| compound | symmetry | system | functional | remark | energy of substitution [eV] |
|---|---|---|---|---|---|
| Ti2Sn3Se10 | P-1 | Al substituting for Sn (site 2 of 2), 1 in 6 | LDA | doubtful: it includes the strain energy of another functional's geometry | -1.0 |